DFT results

Crystal & Space group & Functional & Net moment [μB/atom] \\
\hline
Bi6TeO12 & R-3 & r2SCAN & 0.00 \\